Formula, Symmetry, Theory, Result, experimental value
Na3Mg2SbO6, C2/m, r2SCAN+rVV10, ρ_calc 4.27 g/cm^3; E_hull (compound itself excluded from the hull) -40 meV per atom; cohesive energy 4.54 eV per atom, -
Th₂N₂Te, I4/mmm, r²SCAN, ρ_calc 9.28 g/cm^3; E_hull (compound itself excluded from the hull) -368 meV per atom; cohesive energy 6.83 eV per atom, "density = 9.44 g/cm³ (U2N2Sb type, X-ray density, X-ray diffraction)"
ZnTe, F-43m, r2SCAN+rVV10, ρ_calc 5.67 g/cm^3; E_hull (compound itself excluded from the hull) -365 meV per atom; cohesive energy 2.61 eV per atom, "density = 5.636 g/cm³ (zincblende), cohesive energy = 109 kcal/mol"
Mn₅B₆, Cmmm, r²SCAN, ρ_calc 6.24 g/cm^3; E_hull (compound itself excluded from the hull) 17 meV per atom; cohesive energy 5.26 eV per atom; total density of states (TDOS) at EF 0.29 per eV per atom, -
Sr₂BiVO₆, Cmc2₁, r²SCAN, ρ_calc 5.33 g/cm^3; E_hull (compound itself excluded from the hull) -2 meV per atom; cohesive energy 5.42 eV per atom, -
NdNiCl, P-3m1, r2SCAN+rVV10, ρ_calc 5.61 g/cm^3; E_hull (compound itself excluded from the hull) 28 meV per atom, -
scheelite lutetium vanadate, -, r²SCAN, ρ_calc 7.09 g/cm^3; E_hull (compound itself excluded from the hull) 21 meV per atom; cohesive energy 6.62 eV per atom, "LuVO4 (zircon type, I41/amd): density = 6.23 g/cm³"
Mn6AlGe, C2/m, r²SCAN, ρ_calc 6.33 g/cm^3; E_hull (compound itself excluded from the hull) 5 meV per atom; cohesive energy 3.52 eV per atom; total density of states (TDOS) at EF 0.64 per eV per atom, -